Crystal & Space group & Case & Method & Remark & Result \\
\hline
W2MoSi6 & - & (001) film, about 10 Å thick ({100} on the underlying tetragonal axes), with Nb for the outermost W & LDA & - & density of states within about 0.2 eV of the Fermi energy 0.488 states/eV per atom \\
CoFe3 & - & thin film exposing the (010) face, around 8 Å thick, {110} surface in the parent cubic setting & PBE & - & density of states within about 0.2 eV of the Fermi energy 0.882 states/eV per atom; degree of spin polarisation around E_F -49.02 %; maximum site-projected spin moment 2.755 μ_B \\
NbMo & Cmmm & (010) surface, 11.5 Å film & PBE & - & density of states within about 0.2 eV of the Fermi energy 0.862 states/eV per atom \\
CoRh & P-6m2, #187 & (11-20) slab, film thickness 8.0 Å & PBE & - & density of states within about 0.2 eV of the Fermi energy 1.383 states/eV per atom; degree of spin polarisation around E_F -29.93 %; maximum site-projected spin moment 2.070 μ_B \\
AgLi & - & thin film exposing the (110) face, thickness ≈ 13 Å, Ti substituted for the outermost Li & r2SCAN & doubtful & density of states within about 0.2 eV of the Fermi energy 0.690 states/eV per atom \\
C40 tantalum disilicide & - & (0001) slab, film thickness 4.4 Å & PBE & - & density of states within about 0.2 eV of the Fermi energy 0.584 states/eV per atom \\
Co2Al3 & C2/m & (100) surface, 11.1 Å film & PBEsol & - & density of states within about 0.2 eV of the Fermi energy 0.591 states/eV per atom \\
W2Mo5 & C2/m & - & LDA & - & density of states within about 0.2 eV of the Fermi energy 0.570 states/eV per atom \\
Lu2Pd2In & P4/mbm & (100) surface, 3.8 Å film & r2SCAN & doubtful: the k-mesh, or the interpolation on it, may be too coarse & density of states within about 0.2 eV of the Fermi energy 0.743 states/eV per atom \\
Fe & Fm-3m & (001) surface, 9.1 Å film & WC & doubtful & density of states within about 0.2 eV of the Fermi energy 1.065 states/eV per atom; degree of spin polarisation around E_F -5.11 %; maximum site-projected spin moment 2.531 μ_B \\
PbSiGe2 & P3m1, #156 & (11-20) slab, film thickness 8.5 Å & PBE & - & density of states within about 0.2 eV of the Fermi energy 0.357 states/eV per atom \\
full-Heusler Co2FeGe & - & (110) slab, film thickness 8.1 Å & PBE & doubtful & density of states within about 0.2 eV of the Fermi energy 0.536 states/eV per atom \\
SnHfSe2Te2 & Pm, #6 & isolated sheet, 1 layer thick & PBE+D3(BJ) & doubtful & density of states within about 0.2 eV of the Fermi energy 0.246 states/eV per atom \\
LaRhSi3 & I4mm & (100) surface, 8.6 Å film & PBEsol & - & density of states within about 0.2 eV of the Fermi energy 0.465 states/eV per atom \\
hcp lanthanum metal & - & (0001) slab, film thickness 6.0 Å & rev-vdW-DF2 & - & density of states within about 0.2 eV of the Fermi energy 1.568 states/eV per atom \\
WNbSi4 & - & (001) film, about 12 Å thick, with Ge for the outermost Si & PBEsol & - & density of states within about 0.2 eV of the Fermi energy 0.490 states/eV per atom \\